First-principles data

We ran DFT-r2SCAN on Fe on Al's site at the threading mixed (a+c) dislocation in AlN (P63mc) (Burgers vector 1/3⟨11-23⟩, line along [0001], glide plane (1-100), lowest core structure found, one defect per 10.0 Å of line) and found that its Fe nearest-neighbour distance at the dislocation core (q = -1) is 1.88 Å, its Löwdin atomic charge of Fe at the dislocation core (defect charge state -1) is 1.20 e, its Hirshfeld moment on the Fe atom at the dislocation core (q = -1) is 3.26 Bohr magnetons, its core-centre distance of the minimum-energy site, charge -1 is 4.4 Å and its Voronoi excess volume, before segregation, of its most favourable core site at charge -1 is 6.3 %.